First-principles data

We ran HSE03 on Mg$_{3}$Sc$_{3}$Y (0001) (P6$_{3}$/m) (7.8 Å slab) and found that its work function Φ is 3.67 eV. We ran DFT (LDA) on AgAu$_{5}$Zn$_{4}$ (110) (P4/mmm) (4.3 Å slab) and found that its work function Φ is 4.52 eV. When AsN$_{2}$SZr$_{4}$ (11$\bar{2}$0) (P$\bar{6}$m2) (5.1 Å slab) is calculated with DFT-HSE06, the work function Φ is 3.47 eV. When a neutral I-on-Pt antisite in a sheet of AcPtI (24-atom cell) is calculated with GAM (remark: doubtful), the work function Φ is 4.14 eV. When Au$_{2}$CsK$_{2}$ (100) (Cmc2$_{1}$) (7.7 Å slab) is calculated with r2SCAN+SOC, the work function Φ is 1.90 eV. When Fe$_{3}$TaV$_{2}$ (110) (P4/mmm) (9.9 Å slab) is calculated with DFT-r2SCAN, the work function Φ is 4.67 eV. We ran DFT-r2SCAN on the (100) surface of CoNiInSb (P21) (14.6 Å film) and found that its work function Φ is 4.44 eV. We ran vdW-DF-cx on La$_{2}$O$_{2}$Sb (101) (I4/mmm) (11.5 Å slab) (remark: doubtful: the cells may differ in a second way, such as a distortion that only some of them made, so their differences needn't come from the stated change) and found that its work function Φ is 1.71 eV. We ran DFT-r2SCAN on O$_{8}$Rb (100) (C2/m) (7.0 Å slab) and found that its work function Φ is 5.12 eV. We ran DFT-PBEsol on the (10-10) surface of MgSc4PtCu2 (R-3m) (5.4 Å film) and found that its work function Φ is 3.39 eV. We ran DFT-HSE06 on CoGa$_{3}$Zr$_{2}$ (10$\bar{1}$0) (P6$_{3}$/mmc) (4.5 Å slab) and found that its work function Φ is 3.75 eV. We ran PBEsol+SOC on the (110) surface of GdCu2In (Fm-3m) (7.0 Å film) and found that its work function Φ is 3.57 eV. When BiHfTi (100) (Pnma) (10.9 Å slab) is calculated with mTASK, the work function Φ is 2.07 eV. When AgNiSc$_{2}$ (110) (P4/mmm) (9.0 Å slab) is calculated with DFT-HSE06, the work function Φ is 3.32 eV. We ran HSE06+D3(BJ) on a 2D sheet of Nb$_{2}$S$_{6}$W (C2/m) (layer number N = 1) and found that its work function Φ is 5.66 eV. We ran vdW-DF on AlIn$_{2}$ (010) (Fddd) (7.2 Å slab) and found that its work function Φ is 3.87 eV.